DFT results

Crystal  System  Method  Mean distance between bonded silicon and carbon atoms [Å]  Shortest intermolecular d(F···H) [Å]  Closest approach of fluorine atoms in different molecules [Å]  Shortest intermolecular d(F···C) [Å]
solid C8H5F15Si (SMILES CC[Si](C(F)(F)C(F)(F)F)(C(F)(F)C(F)(F)F)C(F)(F)C(F)(F)F)  molecular crystal, space group P212121, 4 formula units per primitive cell  rev-vdW-DF2  1.932  2.47  2.81  3.17